Calculated properties

Li(110) coating on AlN(10−10) by r2SCAN+rVV10 with HSE06 band edges => electron barrier 2.55 eV